{"compound": "ALD surface step HI* + O* → OH* + I* on Ru(0001) with 11.8 nm⁻² of preadsorbed O", "system": "in-plane cell area 1.02 nm²", "method": "optB88-vdW//rev-vdW-DF2", "remark": "not checked against measurements", "ΔrE for separately adsorbed species [eV]": -1.15}
{"compound": "MoI dissociation step (MoI(a) → Mo(a) + I(a)) on Mo(110) with an existing silicon adlayer of 14.3 atoms/nm²", "system": "in-plane cell area 1.12 nm²", "method": "rev-vdW-DF2", "remark": "this method puts whole depositions too far uphill; the surface itself rearranges; an adsorbed state may be short-lived", "ΔrE for separately adsorbed species [eV]": 0.30}
{"compound": "the reaction SiHI2* → SiHI* + I* on Si-terminated TiSi(210) (axes b < c < a)", "method": "RPBE//rev-vdW-DF2", "remark": "not checked against measurements; a bond is so stretched that an adsorbate may be little more than its pieces", "ΔrE for separately adsorbed species [eV]": 0.01}
{"compound": "the reaction SiH3OC(CF3)(CHC(CF3)(O))* → hfac* + SiH3* on Cu(111)", "system": "hfac: hexafluoroacetylacetonate", "method": "RPBE//rev-vdW-DF2", "remark": "not checked against measurements", "ΔrE for separately adsorbed species [eV]": -0.61}
{"compound": "methylated amorphous SiO2 (a model of SiOCH), with 2.8 Si-CH3 and 1.4 OH per nm²", "system": "reaction CF3C2H4SH → C3H4F3S* + H* (by S-H scission, opening one of the surface's Si-O bonds), 1.45 nm² cell", "method": "ωB97M-V//r2SCAN+rVV10", "remark": "not checked against measurements; one patch of a glass that a learned potential made; the slab may have a lower form", "reaction energy before product desorption, relative to the separated reactants [eV]": 0.18}
{"compound": "loss of a C atom from CHC* to the Co(0001) surface, leaving CH* + C*", "method": "RPBE//rev-vdW-DF2", "remark": "not checked against measurements", "ΔrE for separately adsorbed species [eV]": 0.66}
{"compound": "amorphous Si3N4 with 4.3 NH2 and 4.3 NH per nm²", "system": "reaction N-H* + Ta(NtBu)(NMe2)3 → N-Ta(NHtBu)(NMe2)3* (Ta(NtBu)(NMe2)3 = (tert-butylimido)tris(dimethylamido)tantalum), 1.16 nm² cell", "method": "ωB97M-V//r2SCAN+rVV10", "remark": "not checked against measurements; its edge-sharing tetrahedra may be unusually reactive; one patch of a glass that a learned potential made; the slab has a lower form", "reaction energy before product desorption, relative to the separated reactants [eV]": -1.51}
{"compound": "BH₂* dissociation to BH* + H* at the (111) surface of rhodium", "method": "r2SCAN+rVV10//rev-vdW-DF2", "remark": "not checked against measurements; the slab's lower magnetic state isn't used", "ΔrE for separately adsorbed species [eV]": -0.20}
{"compound": "elementary step CH₂NH₂* + * → CH₂NH* + H* on θ-CuAl₂(001) with Al termination", "method": "r2SCAN+rVV10//rev-vdW-DF2", "remark": "not checked against measurements", "ΔrE for separately adsorbed species [eV]": -0.62}
{"compound": "reaction N(CH3)2* + HI* → HN(CH3)2* + I* on W(110)", "method": "RPBE//rev-vdW-DF2", "remark": "not checked against measurements", "ΔrE for separately adsorbed species [eV]": -1.85}
{"compound": "elementary step C₂H₆* → 2CH₃* on Al₃Sc(111) (Al/Sc-terminated)", "method": "optB88-vdW//rev-vdW-DF2", "remark": "not checked against measurements", "ΔrE for separately adsorbed species [eV]": 0.15}
{"compound": "TiN(111) with θ(O) = 1 at the next N sites and θ(H) = 1/3 on top of the O", "system": "reaction O-H* + HfCp(OMe)3 → O-Hf(C5H5)(OMe)2* + MeOH (with further changes of bonds; HfCp(OMe)3 = (cyclopentadienyl)trimethoxohafnium), A = 0.93 nm² per cell", "method": "r2SCAN+rVV10", "remark": "not checked against measurements; other bonds change too", "overall energy change of reaction from isolated reactants to isolated products [eV]": -1.43, "E_des of the gaseous product [eV]": 0.24}
{"compound": "chlorine transfer from HfNCl* to the Hf/N-terminated HfN(100) surface to give HfN* and Cl*", "method": "rev-vdW-DF2", "remark": "this method puts whole depositions too far uphill; the program warned about an electronic state", "ΔrE for separately adsorbed species [eV]": 0.38}
{"compound": "Si₀.₅Ge₀.₅(100)-(2×1) with its dimer atoms each bearing one F", "system": "etch step (*Ge)(*Si)SiF2 + F(g) → (*Si)SiF3 + *Ge• (F• breaking the Si-Ge back bond, from the Si side; once the site has reacted with 1 F2), site with one Si initially bonded to two F (1.59, 1.59 Å), one Si (2.34 Å) and one Ge (2.38 Å), cell area 1.22 nm²", "method": "HSE06-D3(BJ)//r2SCAN+rVV10 with a ωB97M-V cluster correction", "remark": "not checked against measurements; its electronic state is in doubt; one random arrangement of the alloy", "reaction energy ΔEr from the isolated reactants to the product [eV]": -4.02}
{"compound": "CH₃C(N)NC* → CH₃CN* + CN* on Ir(111)", "method": "r2SCAN+rVV10//rev-vdW-DF2", "remark": "not checked against measurements", "ΔrE for separately adsorbed species [eV]": 0.34}
{"compound": "a-WO₃ surface (4.1 OH nm⁻²) representing the native oxide of tungsten", "system": "reaction O-H* + SiMe3(NMe2) → O-SiMe3* + HNMe2 (SiMe3(NMe2) = (dimethylamino)trimethylsilane), A = 1.46 nm² per cell", "method": "ωB97M-V//r2SCAN+rVV10", "remark": "not checked against measurements; one patch of a glass that a learned potential made", "reaction energy before product desorption, relative to the separated reactants [eV]": -0.90, "overall energy change of reaction from isolated reactants to isolated products [eV]": -0.73, "E_des of the gaseous product [eV]": 0.18}
{"compound": "Ir(C₂H₄)(CO)₃* → Ir(CO)₃* + C₂H₄* on Al/Ir-terminated IrAl(110)", "method": "optB88-vdW//rev-vdW-DF2", "remark": "this method puts whole depositions too far uphill", "ΔrE for separately adsorbed species [eV]": -0.38}
{"compound": "P2O5-SiO2 glass with an atomic ratio Si:P of 8:1 (model composition Si₃₂P₄O₇₄)", "system": "reaction Si-O + HBr → Si-Br + H-O of one molecule with one Si-O bond, on average for 3 bonds taken as representative", "method": "r2SCAN+rVV10", "remark": "this method missed its lab check on reaction energies; the glass is a bond-switching model; at some sites the attacked bond doesn't fully break", "product-state energy with the free molecule plus empty glass as the zero of energy (negative = more stable) [eV]": 1.05}
{"compound": "chlorinated rutile TiO2(110), with 2.6 terminal Cl and 2.6 bridging Cl per nm²", "system": "etch step *TiCl2 + HCl(g) → *TiCl2-Cl + H (on 1 O) (HCl splitting its H-Cl bond), at a site where one Ti atom starts bonded to O at 1.83, O at 1.84, O at 1.96, O at 2.01, Cl at 2.47, Cl at 2.50 Å, 1.15 nm² cell", "method": "r2SCAN+rVV10", "remark": "not checked against measurements; includes the strain of a crowded layer; other bonds change too; sensitive to the slab's thickness; the product isn't quite the equation's", "reaction energy ΔEr from the isolated reactants to the product [eV]": -0.27}